First-principles data

## N2 adsorbed on Ru(0001) with a precoverage of 2.9 PF3 nm⁻², supercell area of 1.02 nm²
r2SCAN+rVV10//rev-vdW-DF2 results
remark: the same calculation in rev-vdW-DF2 missed its lab check on clean surfaces
Ead (negative = bound): -0.87 eV
ΔE_ads relative to the clean surface (positive = weaker adsorption): -0.03 eV